First-principles data

CH3NH3AsO2·H2O(100) (P2_1, no. 4) (terminated by half a plane of H, with half a plane of H, C (out of CN), N (out of CN), half a plane of H, half a plane of H and O beneath) was studied in r²SCAN+rVV10, where its surface energy equals 0.25 J/m². Within r²SCAN, orthorhombic MnFeP(101) (Pnma, no. 62) (MnP-terminated, with Mn beneath) is found to have a surface energy of 1.66 J/m². The (10-11) surface of La4Ti3O12 (R-3) (ending in O over Ti) was studied in r²SCAN, where its surface energy equals 1.50 J/m². Within r²SCAN, CaSi3(001) (I4/mmm, no. 139) (terminated by half a plane of Ca, with Ca beneath) is found to have a surface energy of 0.89 J/m². ZrBi(010) (Cmcm, no. 63) (Bi-terminated, with 2 Bi beneath) was studied in r²SCAN, where its surface energy equals 0.68 J/m². The (11-1) surface of LaAgW2O8 (C2/m) (ending in 2 O over WO) was studied in r²SCAN, where its surface energy equals 0.64 J/m². BeSnAsP(010) (Cc, no. 9) (As-terminated, with Sn beneath) was studied in r²SCAN, where its surface energy equals 0.89 J/m². Within r²SCAN, Cs2TcF6(01-11) (P-3m1, no. 164) (terminated by 2 F, with F beneath) is found to have a surface energy of 0.18 J/m². Sr2Bi(103) (I4/mmm, no. 139) (terminated by half a plane of Sr, with Sr and Bi beneath) was studied in r²SCAN+rVV10, where its surface energy equals 0.68 J/m². Within r²SCAN+U, Mg2V3O8(100) (C2/m, no. 12) (Mg-terminated, with 2 O beneath) is found to have a surface energy of 1.01 J/m². TiGeO4(100) (Cmmm, no. 65) (O-terminated, with TiGeO2 beneath) was studied in r²SCAN, where its surface energy equals 0.79 J/m². The (010) facet of Bi2WO6 (BWO) (C2/m, no. 12) (Bi2WO6-terminated, with Bi2WO6 beneath) was studied in r²SCAN, where its surface energy equals 0.60 J/m². Ni3Pt(112) (I4/mmm, no. 139) (Ni3Pt-terminated, with Ni3Pt beneath) was studied in r²SCAN, where its surface energy equals 1.88 J/m². The (11-1) surface of BaCrF6 (C2/m) (ending in 2 F over BaCrF2) was studied in r²SCAN+U, where its surface energy equals 0.26 J/m². Within r²SCAN+rVV10, the (101) surface of HgCdSe2 (I-42d) (ending in half a plane of Se over Hg, Se and Cd) is found to have a surface energy of 0.47 J/m². The (010) surface of CdC6O4Cl2·3H2O (C2/c) (ending in 2 H over half a plane of O4H4 and 2 Cl) was studied in r²SCAN+rVV10, where its surface energy equals 0.27 J/m². The (101) surface of BaAu2O4 (I41/a) (ending in half a plane of Au over Ba) was studied in r²SCAN, where its surface energy equals 1.16 J/m². Within r²SCAN, the (100) facet of kyanite (Al2SiO5) (P-1, no. 2) (terminated by O (out of AlO), with Al (out of AlO) and O beneath) is found to have a surface energy of 1.84 J/m². Sc5Se6(131) (C2/m, no. 12) (Sc5Se6-terminated, with Sc5Se6 beneath) was studied in r²SCAN, where its surface energy equals 0.50 J/m². TaW(001) (Imma, no. 74) (Ta-terminated, with W beneath) was studied in r²SCAN, where its surface energy equals 3.07 J/m². Mn2SnS4(201) (Cmmm, no. 65) (Mn2SnS4-terminated, with Mn2SnS4 beneath) was studied in r²SCAN, where its surface energy equals 0.37 J/m². Within r²SCAN, Sr8Cu3In4N5(011) (Immm, no. 71) (Sr-terminated, with In beneath) is found to have a surface energy of 0.71 J/m². SrRh2B2N(101) (I4/mmm, no. 139) (terminated by half a plane of Sr, with Rh beneath) was studied in r²SCAN, where its surface energy equals 1.70 J/m². Within r²SCAN, the (010) surface of CrSnO4 (Cmmm) (ending in O over CrSnO2) is found to have a surface energy of 0.90 J/m². Within r²SCAN, GdCu2Sn2(102) (P4/nmm, no. 129) (Cu-terminated, with Gd beneath) is found to have a surface energy of 0.91 J/m². La3Sn7(151) (Cmmm, no. 65) (LaSn-terminated, with 2 Sn, LaSn and 2 Sn beneath) was studied in r²SCAN, where its surface energy equals 0.65 J/m². SrMnRuAs2(001) (I-4m2, no. 119) (terminated by half a plane of Sr, with As beneath) was studied in r²SCAN, where its surface energy equals 0.76 J/m². Within r²SCAN, γ-tellurium dioxide(001) (O-terminated, with Te beneath) is found to have a surface energy of 0.59 J/m². Within r²SCAN, GaVO2(0001) (R-3m, no. 166) (terminated by half a plane of Ga, with O beneath) is found to have a surface energy of 0.62 J/m². Within r²SCAN, Ca5Ag3(110) (I4/mcm, no. 140) (terminated by half a plane of Ca2Ag2, with 2 Ca beneath) is found to have a surface energy of 0.75 J/m². The (101) facet of HfS3 (hafnium trisulfide) (P2_1/m, no. 11) (S-terminated, with S and HfS beneath) was studied in r²SCAN+rVV10, where its surface energy equals 0.40 J/m². Within r²SCAN, Sc2In(10-10) (P6_3/mmc, no. 194) (terminated by half a plane of Sc, with ScIn beneath) is found to have a surface energy of 1.37 J/m².